First-principles data

Q: What does RPBE//rev-vdW-DF2 give for the reaction CHCHCHO* + O* → CHCHCO* + OH* on Cu(111)?
A: The activation energy relative to the separately adsorbed reactants is 1.36 eV.

Q: What does RPBE//r2SCAN+rVV10 give for the reaction SiH4(g) + Cl* → SiH3* + HCl(g) (exchange with a surface group; the two bonds swap partners) at a surface Ge atom on chlorine-terminated Ge(001)-2×1 surface (lateral cell area of 2.56 nm²) (remark: not checked against measurements)?
A: The pre-reaction adsorption energy, negative when bound is 0.33 eV, the reaction energy from separated reactants to separated products is 0.27 eV, the reaction energy ΔE, separated reactants → adsorbed products (before desorption) is 0.89 eV and the E_des (product) is -0.62 eV.

Q: What does rev-vdW-DF2 on r2SCAN+rVV10 geometries give for Re adatom on free-standing N-doped monovacancy graphene, with the 3 atoms around the C vacancy replaced by N (remark: the same calculation in r2SCAN+rVV10 missed its lab check)?
A: The energy relative to an adatom on the pristine sheet at the transition state for passing through is -2.56 eV.

Q: What does optB88-vdW//rev-vdW-DF2 give for the splitting of surface-bound CH3CHC into surface-bound CH2CHC and one hydrogen adatom on the nickel/silicon-terminated (010) face of NiSi (b the shortest axis, c the longest) (remark: the same calculation in rev-vdW-DF2 missed its lab check)?
A: The energy barrier for the surface reaction from the adsorbed initial state is 0.96 eV.

Task: estimate the r2SCAN ΔSCF on r2SCAN+rVV10 geometries result for a Zn atom (bonded to 2 Cl, and to 2 O of the surface) of intact adsorbed ZnCl2 on OH-terminated α-cristobalite SiO2(101) bearing 4.9 single Si–OH groups per square nanometer (adsorption density 0.61 nm⁻²) (remark: its lab check passed, but had no case like this; its calibration, in a metal, may not carry over).
Answer: BE(Zn 2p3/2) relative to E_vac of the surface prior to adsorption (single-line experimental calibration) 1028.31 eV

Task: estimate the B2GP-PLYP-D3(BJ)//ωB97X-D3(BJ) result for the gas-phase dissociative ionization e⁻ + SnEt4 → SnEt3 + C2H5⁺ + 2 e⁻ (remark: not checked against measurements).
Answer: 0 K thermochemical limit for the reaction 10.82 eV

Task: estimate the r2SCAN+rVV10 result for Cu6 supported on H-capped Si(111), with a single H atom per top-layer Si atom (lowest in energy among the flat-lying isomers).
Answer: r_min(Cu-Cu) within the cluster 2.37 Å, d_min to surface H 1.63 Å, net Bader charge of the cluster 0.06 e, μ_spin(cluster), Hirshfeld 0.0 μB and cluster adhesion energy referenced to the unrelaxed gas-phase cluster in its supported shape (positive means bound) 4.20 eV

Task: estimate the CCSD(T)//ωB97X-D3(BJ) result for the gas-phase dissociative ionization e⁻ + NbO2 → NbO⁺ + O + 2 e⁻ (remark: not checked against measurements; some of this molecule's thresholds have a large triples correction).
Answer: 0 K thermochemical limit for the reaction 13.83 eV

Q: What does HSE06 give for the vacancy-Hf pair (VAl–HfAl) in AlN (charge-state-specific ground-state geometry) (remark: not checked against measurements)?
A: The relaxation volume at charge -1, Fermi level at the top of the valence band is 9.7 Å^3, the ΔV_rel (q = -1, EF = EC) is 2.7 Å^3, the dE_f/dε_∥ ((001) biaxial strain, tension positive, charge state -1, EF = E_VBM) is -485 meV/%, the strain derivative of the defect formation energy for uniaxial stress along [100] (tensile strain positive), charge state -1, EF at the VBM, minimum over defect orientations is -179 meV/% and the strain coefficient of the formation energy (tension positive) for uniaxial loading along [100] with free lateral relaxation, most positive over orientations, charge -1, Fermi level at EV is -162 meV/%.

Q: What does r2SCAN+rVV10 give for polar Pca2₁ Hf0.5Zr0.5O2 containing Ga on 6.25% of cation sites together with compensating O-site vacancies on 1.56% of O sites (lattice-matched to the polar phase's (001) plane under 0% biaxial strain, own minimum-energy orientation, cation disorder from a single Hf15Zr15Ga2O63 SQS) (remark: not checked against measurements)?
A: The minimum pseudocubic lattice parameter is 5.027 Å, the intermediate pseudocubic lattice parameter is 5.060 Å and the longest edge of the pseudocubic cell is 5.243 Å.

Q: What does r2SCAN give for V_O + NH near the interface of a-SiO2 on a-InGaZnO4 (model no. 2) (at a depth of 2.3 Å in amorphous InGaZnO4 from interface 1) (remark: one site in one model; shallow levels aren't counted; the passivant doesn't stay bonded at the defect; includes a wider rearrangement of the stack)?
A: The stable charge state at the VBM of amorphous InGaZnO4 is 4 e and the defect charge state with the Fermi level at the conduction band edge of amorphous InGaZnO4 is 0.00 e.

Q: What does scalar-relativistic MP2 give for the He–Kr pair (neutral atoms, isolated) (lowest state found, head-on (180° c.m. scattering), c.m. energies) (remark: the same calculation in r2SCAN missed its lab check on noble gases' repulsion below 80 eV)?
A: The minimum approach distance at an energy of 3000 eV is 0.1377 Å.

Task: estimate the harmonic transition-state theory on RPBE//rev-vdW-DF2 result for I atom transfer from adsorbed WO2I2 to the Si-terminated (112) surface of tetragonal WSi2, leaving WO2I* (remark: the saddle is mainly another motion than the bond's breaking).
Answer: log10 of the reverse rate constant in s⁻¹ at 300 °C, per site at unit coverages -0.7 and reactive sticking coefficient at 300 °C (log10) 0.0

Q: What does RPBE give for Cl substituting for Al at the coincidence interface of Al3Sc(111) with Si-terminated 3C-SiC(111) (areal solute density 1/1.16 nm⁻², commensurate 4:13 surface cells, θ = 13.9°, ε(SiC) = 4.1%, 4.1%) (remark: the same calculation in r2SCAN missed its lab check; an idealized interface, with no sites tried inside the SiC; the conductor would break within itself first)?
A: The change in ideal work of separation per segregant atom, Rice-Wang thermodynamic model, segregant on the Al3Sc fracture surface (negative if embrittling) is -1.62 eV.

Q: What does r2SCAN give for a H2 molecule at an interstitial site in amorphous InGaZnO with an In:Ga:Zn ratio of 1:1:2 (average over sites adjacent to voids) (remark: a learned potential made the glass; not checked against measurements)?
A: The lowest reaction barrier for forming a metal–hydrogen bond and a hydroxyl from H2 in a single step at charge 0 is 0.50 eV and the minimum Ea for one intersite jump of H2 (q = 0) is 0.89 eV.

Q: What does r2SCAN-D4//PBE0-D3(BJ) give for the gas-phase reaction TaCl4(O2CH) → TaHCl4 + CO2 (remark: not checked against measurements)?
A: The ΔH‡_298K for a single step is 131.2 kJ mol⁻¹.

Q: What does RPBE-D3//r2SCAN+rVV10 give for BCl3 adsorbed on amorphous Al2O3 with 7.2 F per nm² (coverage 0.90 per nm², reacted: split into BCl2 (on O) and Cl (on Al), 1 B-Cl bond opened) (remark: not checked against measurements; one small patch, and a learned potential made the glass; the surface is metastable, as it has a lower form; other products may be lower)?
A: The reactive adsorption energy relative to the gas-phase molecule (negative = exothermic) is -1.82 eV.

Task: estimate the rev-vdW-DF2//r2SCAN+rVV10 result for bis(ethylcyclopentadienyl)ruthenium adsorbed on a full inhibitor layer of diethyl sulfide (bound by Et2S → C2H5S* + C2H5*; 2.5 per nm²), less one molecule per cell, on clean (0001) surface of ruthenium (slab cell with a surface area of 1.57 nm²) (remark: not checked against measurements; the inhibitors move aside, over an unknown barrier).
Answer: molecular adsorption energy, E(surface + molecule) − E(surface) − E(molecule) -0.68 eV

Q: What does r2SCAN give for Na on W's site in amorphous W4N (mean over sites) (remark: not checked against measurements; a learned potential made the glass; some hops differ from the host atom's; only 1 site gave a value; sites were chosen for an easy hop of the host's atom)?
A: The binding energy to a neighboring W vacancy (positive = attractive) is 1.64 eV.

Task: estimate the r2SCAN result for cubic Pd (Fm-3m) ([110] tensile deformation with full transverse and shear relaxation) (remark: a lower, probably false magnetic state was set aside; run without spin, though a magnetic state lies lower at the highest stress).
Answer: interatomic distance for the most elongated Pd–Pd neighbor pair under 7.5% tensile strain 2.972 Å, interatomic distance for the most elongated Pd–Pd neighbor pair under 8.1% tensile strain 2.989 Å, interatomic distance for the most elongated Pd–Pd neighbor pair under 8.8% tensile strain 3.007 Å, interatomic distance for the most elongated Pd–Pd neighbor pair under 9.4% tensile strain 3.024 Å, interatomic distance for the most elongated Pd–Pd neighbor pair under 10% tensile strain 3.041 Å and interatomic distance for the most elongated Pd–Pd neighbor pair under 10.6% tensile strain 3.059 Å

Q: What does HSE06-D3(BJ) on r2SCAN+rVV10 geometries give for one He atom on free-standing monolayer 1H-MoS2 with one Mo vacancy (at the physisorption minimum)?
A: The theoretical electronic bandgap at the Gamma point (periodic sheet, 80 atoms) is 0.90 eV.

Task: estimate the PBEsol result for Ga2S3 (monolayer, structure type α-In2Se3) (uniform polarization reversal at fixed lattice) (remark: not checked against measurements).
Answer: switching barrier 119.91 meV per 5-atom cell

Task: estimate the r2SCAN+rVV10 result for a wurtzite-phase Al0.86Sc0.14N(0001) layer between two platinum (111) contacts held at the same potential (8 cation planes thick, ordered alloy with zigzag chains of the rarer cation, fcc Pt strained to fit the film, abrupt single-domain model, at the interface that the polarization points toward) (remark: not checked against measurements).
Answer: area-normalised count of contacts from film aluminum to electrode platinum 16.4 per nm², minimum distance between Al in the film and Pt in the electrode 2.48 Å, average Al–Pt contact length (Al in the film, Pt in the electrode) 2.71 Å, area-normalised count of contacts from film scandium to electrode platinum 4.9 per nm², minimum distance between Sc in the film and Pt in the electrode 2.72 Å and average Sc–Pt contact length (Sc in the film, Pt in the electrode) 2.89 Å

Task: estimate the PBEsol on HSE06 geometries result for interstitial B in 4H-SiC (P63mc) (4H polytype, charge 0, spin 1/2, about Cs symmetry, nucleus: C with 4 Si at 1.86 to 1.89 Å, 2.81 Å from the atom with the most spin, mean of 2 alike) (remark: this charge is never the stable one).
Answer: A_iso(¹³C) 15.1 MHz, anisotropic ¹³C HFC A_aniso (A∥ = A_iso + 2A_aniso) 1.41 MHz and net unpaired spin inside the atomic Voronoi polyhedron 0.017 electrons